Computed values

formula, space group, method, root-mean-square displacement of oxygen atoms along a at 298 K [angstrom], rms displacement of O along the b axis at 298 K [angstrom], square root of the c-axis mean-square displacement (MSD) of O at 298 K [angstrom]
Pb2O(SO4), C2/m, DFT (r2SCAN), 0.145, 0.171, 0.164